Simulation summary

ordered InTe$_{0.5}$S$_{0.5}$ (R3m) by PET-MAD-S 1.6 (machine-learned potential) (remark: without LO-TO splitting) → highest zone-center phonon frequency 184 cm-1
intermetallic Co$_2$FeAl (Fm$\bar{3}$m), -3% (001) biaxial strain by HISS (remark: without LO-TO splitting) → highest zone-center phonon frequency 373 cm-1
intermetallic Ni$_2$AuIn (P4/mmm) by optB88-vdW (remark: without LO-TO splitting) → highest zone-center phonon frequency 209 cm-1
Al$_3$P$_2$As (I$\bar{4}$m2) by DFT-LDA (remark: without LO-TO splitting) → highest zone-center phonon frequency 446 cm-1